Computed values

Formula; Space group; Method; Magnetic moment [Bohr magnetons per atom]
Mo3PtSe8; R-3; PBEsol+SOC; 0.32